Computed values

formula	space group	method	magnetic moment [μB per atom]
Sc4CoGa	C2/c	DFT-r2SCAN	0.00
Ti4MnRu3	P4/mmm	DFT-r2SCAN	0.13
SrMn5Cl12	C2/m	r2SCAN+U+rVV10	0.28
Tl3Mn2CrF9	C2/m	r2SCAN+U	0.00
CaCe3V4O16	P-4m2	r2SCAN+U	0.08
Ni5Te4	I4/m	DFT-r2SCAN	0.00
LiUPuS4	Imma	r2SCAN+rVV10	0.29
CeMnO4	I-4m2	r2SCAN+U	0.50
Rh8Sn	I4/mmm	DFT-r2SCAN	0.22
Y4Rh	Pm	DFT-r2SCAN	0.18
Y2CuFeO6	P2_1/c	r2SCAN+U	0.30
MnVO4	C2/m	r2SCAN+U	0.00
Sr2Ca2Zn	I4/mmm	DFT-r2SCAN	0.00
BaMg2F7	Cmmm	DFT-r2SCAN	0.00
Cu2MoO5	C2/m	DFT-r2SCAN	0.00
Ba2SrAlGe2	Ibam	DFT-r2SCAN	0.16
RbCr2SnO8	C2/m	r2SCAN+U	0.08
Pd3Pt7	C2/m	DFT-r2SCAN	0.24
Ti3MnC2As2	P3m1	DFT-r2SCAN	0.25
Nb6MnAs2	P-62m	DFT-r2SCAN	0.00
CrSnSbO6	P4_2nm	r2SCAN+U	0.00
La2Zn2Ge	C2/m	DFT-r2SCAN	0.18
Sr3CaMn2FeO10	I4mm	r2SCAN+U	0.59
Fr5PuO6	C2/m	r2SCAN+U	0.08
Tl2PaPuSe4	P2/m	r2SCAN+rVV10	0.00
GaIr2O6	P321	DFT-r2SCAN	0.00
RbSrMnO4	P212121	r2SCAN+U	0.29
NaAgPuI6	P312	r2SCAN+rVV10	0.00
Y2ScAuO	P4/mmm	DFT-r2SCAN	0.06
Pt2NiSn	P4/mmm	DFT-r2SCAN	0.00
KCuUS3	Cmcm	DFT-r2SCAN	0.33
FePd4Zn3	P4/mmm	DFT-r2SCAN	0.00